Calculated properties

| Crystal | Space group | Functional | Result |
|---|---|---|---|
| CrVZr | No. 74 | DFT-r2SCAN | plasma frequency 2.98 eV; rms Fermi velocity 2.15 ×10⁵ m/s; resistivity times mean free path 13.1 ×10⁻¹⁶ Ω m²; lowest plasma frequency 2.86 eV; highest plasma frequency 3.09 eV; resistivity times mean free path along best axis 12.3 ×10⁻¹⁶ Ω m² |
| Ba3Ag4In2 | C2/m | DFT-r2SCAN | plasma frequency 2.82 eV; rms Fermi velocity 3.74 ×10⁵ m/s; resistivity times mean free path 25.6 ×10⁻¹⁶ Ω m²; lowest plasma frequency 2.14 eV; highest plasma frequency 3.28 eV; resistivity times mean free path along best axis 20.5 ×10⁻¹⁶ Ω m² |
| BaIn2Sr8 | No. 12 | DFT-r2SCAN | plasma frequency 1.44 eV; rms Fermi velocity 2.35 ×10⁵ m/s; resistivity times mean free path 60.5 ×10⁻¹⁶ Ω m²; lowest plasma frequency 1.22 eV; highest plasma frequency 1.74 eV; resistivity times mean free path along best axis 43.9 ×10⁻¹⁶ Ω m² |
| Ge2Ir2Y | No. 129 | DFT-r2SCAN | plasma frequency 3.95 eV; rms Fermi velocity 4.88 ×10⁵ m/s; resistivity times mean free path 16.5 ×10⁻¹⁶ Ω m²; lowest plasma frequency 2.16 eV; highest plasma frequency 4.58 eV; resistivity times mean free path along best axis 12.5 ×10⁻¹⁶ Ω m² |
| Ag3NiBr2F6 | C2/m | r2SCAN+U | plasma frequency 0.53 eV; rms Fermi velocity 1.03 ×10⁵ m/s; resistivity times mean free path 211 ×10⁻¹⁶ Ω m²; lowest plasma frequency 0.42 eV; highest plasma frequency 0.69 eV; resistivity times mean free path along best axis 159 ×10⁻¹⁶ Ω m² |
| AlCoHfNi | No. 216 | DFT-r2SCAN | plasma frequency 3.49 eV; rms Fermi velocity 5.76 ×10⁵ m/s; resistivity times mean free path 25.0 ×10⁻¹⁶ Ω m²; spin polarisation of current 99 % |
| MnPt12Sn3 | No. 123 | DFT-r2SCAN | plasma frequency 2.54 eV; rms Fermi velocity 2.83 ×10⁵ m/s; resistivity times mean free path 24.2 ×10⁻¹⁶ Ω m²; lowest plasma frequency 1.45 eV; highest plasma frequency 2.94 eV; resistivity times mean free path along best axis 18.9 ×10⁻¹⁶ Ω m² |
| Gd2Ni2Sn | No. 65 | DFT-r2SCAN | plasma frequency 3.64 eV; rms Fermi velocity 3.91 ×10⁵ m/s; resistivity times mean free path 16.1 ×10⁻¹⁶ Ω m²; lowest plasma frequency 2.34 eV; highest plasma frequency 4.19 eV; resistivity times mean free path along best axis 12.4 ×10⁻¹⁶ Ω m² |
| Ti2RuRh | Fm-3m | DFT-r2SCAN | plasma frequency 4.58 eV; rms Fermi velocity 3.71 ×10⁵ m/s; resistivity times mean free path 9.28 ×10⁻¹⁶ Ω m² |
| Ba2IrPt3Sn4 | No. 115 | DFT-r2SCAN | plasma frequency 4.05 eV; rms Fermi velocity 5.30 ×10⁵ m/s; resistivity times mean free path 16.6 ×10⁻¹⁶ Ω m²; lowest plasma frequency 2.38 eV; highest plasma frequency 4.67 eV; resistivity times mean free path along best axis 12.2 ×10⁻¹⁶ Ω m² |
| Y3Mg3PdCuAg | P-6 | DFT-r2SCAN | plasma frequency 3.75 eV; rms Fermi velocity 3.81 ×10⁵ m/s; resistivity times mean free path 14.7 ×10⁻¹⁶ Ω m²; lowest plasma frequency 2.92 eV; highest plasma frequency 5.01 eV; resistivity times mean free path along best axis 8.26 ×10⁻¹⁶ Ω m² |
| IrGa5 | I4/mcm | DFT-r2SCAN | plasma frequency 3.41 eV; rms Fermi velocity 4.67 ×10⁵ m/s; resistivity times mean free path 21.7 ×10⁻¹⁶ Ω m²; lowest plasma frequency 3.30 eV; highest plasma frequency 3.62 eV; resistivity times mean free path along best axis 19.5 ×10⁻¹⁶ Ω m² |
| Pd6SnY | No. 123 | DFT-r2SCAN | plasma frequency 3.74 eV; rms Fermi velocity 6.57 ×10⁵ m/s; resistivity times mean free path 24.2 ×10⁻¹⁶ Ω m²; lowest plasma frequency 3.69 eV; highest plasma frequency 3.85 eV; resistivity times mean free path along best axis 22.4 ×10⁻¹⁶ Ω m² |
| Ta6Nb5Pt | Immm | DFT-r2SCAN | plasma frequency 5.47 eV; rms Fermi velocity 4.76 ×10⁵ m/s; resistivity times mean free path 8.43 ×10⁻¹⁶ Ω m²; lowest plasma frequency 4.83 eV; highest plasma frequency 6.57 eV; resistivity times mean free path along best axis 6.34 ×10⁻¹⁶ Ω m² |
| NiPdRhZr | No. 47 | DFT-r2SCAN | plasma frequency 4.24 eV; rms Fermi velocity 3.88 ×10⁵ m/s; resistivity times mean free path 12.9 ×10⁻¹⁶ Ω m²; lowest plasma frequency 3.96 eV; highest plasma frequency 4.45 eV; resistivity times mean free path along best axis 11.4 ×10⁻¹⁶ Ω m² |
| CScSnZr | No. 164 | DFT-r2SCAN | plasma frequency 3.87 eV; rms Fermi velocity 4.55 ×10⁵ m/s; resistivity times mean free path 18.0 ×10⁻¹⁶ Ω m²; lowest plasma frequency 1.77 eV; highest plasma frequency 4.57 eV; resistivity times mean free path along best axis 13.4 ×10⁻¹⁶ Ω m² |